With DFT (PBEsol), we obtain for Al4 F3 N3 (space group No. 5) (ε_biax = +2% in the (001) plane) an average electron effective mass of 0.32 m₀.
With DFT (PBE), we obtain for Y2GaInN4 (space group I-4m2) (on the lattice of Y2ScInN4) an average electron effective mass of 0.15 m₀.
With DFT (PBEsol), we obtain for ordered Mg₂Ge₀.₅Si₀.₅O₄ (space group No. 156) an average electron effective mass of 0.41 m₀.
With PBE+D3(BJ), we obtain for 2H delafossite silver aluminium oxide (ε_biax = +0.5% in the (0001) plane) an average electron effective mass of 0.46 m₀.
With DFT (PBEsol), we obtain for Ga3AlO6 (space group R3) (+3.6% uniaxial strain along [11-20]) an average electron effective mass of 0.26 m₀.
Calculations on cubic potassium metatantalate (-3% uniaxial strain parallel to [111]) with DFT (PBE) (remark: doubtful: the result may have an error that comes from the set-up or the analysis) yield an average electron effective mass of 0.40 m₀. Experimentally, unstrained KTaO3 (perovskite, Pm-3m) has an electron mass of 0.8 m_e (density-of-states, Seebeck coefficient).
Calculations on ordered GaP₀.₂₅As₀.₇₅ (space group No. 38) with DFT (PBE) yield an average electron effective mass of 0.03 m₀. In the lab, GaP0.25As0.75 (alloy, F-43m) shows an electron mass of 0.15 m_e (5.7e+18 carriers per cm³, 300 K, n-type, reflectivity and Faraday rotation).
Calculations on ordered In₀.₄Al₀.₆As (space group No. 160) with DFT (PBEsol) yield an average electron effective mass of 0.06 m₀.